Task: estimate the r2SCAN+rVV10 result for C2H5AgN2O5 in P21.
Answer: hole mass 2° off the a-axis 1.2 m_e and effective hole mass along a direction tilted 2° from the normal to the a–b plane 9.0 m_e

Task: estimate the r²SCAN result for orthorhombic La3Rh2Cu2Ge2Si2 in Immm.
Answer: average Bader volume of La 21.7 Å^3, average Bader volume of Rh 19.2 Å^3, average Bader volume of Cu 18.1 Å^3, average Bader volume of Ge 23.6 Å^3 and average Bader volume of Si 15.1 Å^3